Within HSE06-D3(BJ)//r2SCAN+rVV10, the reaction O-Co(C5H5)* + H2O → O-Co(OH)* + CpH (co-reactant's ligand exchange; following O-H* + CoCp2 → O-Co(C5H5)* + CpH; the grafted Co is bonded to one O and one OH of the surface) on SiO2(101) surface (α-cristobalite) bearing 4.9 OH/nm² as single silanols (1.63 nm² surface cell) (remark: r2SCAN+rVV10 missed its lab check on barriers; a spin crossing wasn't calculated; its electronic state is in doubt; the reference surface isn't in its lowest form; the reference surface relaxed to a lower form) is found to have a transition-state energy relative to the adsorbed state of 0.86 eV and an energetic span of the reaction path, desorption included (largest rise from any state to a later one) of 1.39 eV.

The reaction SiH2Cl2(g) → SiHCl2* + H* (dissociative adsorption) at the two atoms of the upper terrace's last dimer (bare Si and bare Si) on Si(001)-(2×1) with SB steps having rebonded edges and H passivation away from the reaction site (4.73 nm² surface cell) was studied in HSE06-D3(BJ)//r2SCAN+rVV10 with a ωB97M-V cluster correction (remark: r2SCAN+rVV10 missed its lab check on barriers), where its transition-state energy relative to the adsorbed state equals 0.24 eV, its transition state energy with respect to the isolated reactants equals -0.17 eV, its barrier for the reverse reaction equals 2.32 eV and its ΔE‡_overall, largest rise from any state to a subsequent one equals 0.24 eV.

Within rev-vdW-DF2//r2SCAN+rVV10, the etch step (*N)2(*NH)Si(CF3) + HCl(g) → (*N)2(*NH)SiCl + CHF3(g) (HCl replacing CF3) on NH2/NH-terminated β-Si3N4(0001) (6.0 NH2/nm², 6.0 NH/nm²) (1.50 nm² surface cell) (remark: r2SCAN+rVV10 missed its lab check on barriers) is found to have an intrinsic activation barrier (referenced to the adsorbed reactants) of 2.04 eV, a barrier height relative to the separated reactants of 1.84 eV and a reverse activation barrier with respect to the adsorbed final state of 3.31 eV.

Within r2SCAN+rVV10, the etch step (*C)3Si(OH) + HF(g) + HF(g) → (*C)2SiF(OH) + *CH + HF(g) (HF breaking the Si-C back bond, with a second HF as the proton's relay) on (0001) face of 4H-SiC with every outermost silicon atom terminated by a single OH (0.98 nm² surface cell) (remark: this method missed its lab check on barriers; on the hexagonally stacked one of this polytype's two terraces) is found to have an intrinsic activation barrier (referenced to the adsorbed reactants) of 3.33 eV, a barrier height relative to the separated reactants of 2.21 eV and a reverse activation barrier with respect to the adsorbed final state of 1.28 eV.